Computed values

CoSi2 (Fm-3m), added Cl atom, having taken the site of one Co, which it pushed off by RPBE + defect scattering theory (remark: not checked against measurements; less reliable, as a host atom has left its site; probably only metastable against splitting into two defects) => residual resistivity in the dilute limit 22.4 μΩ cm per at.%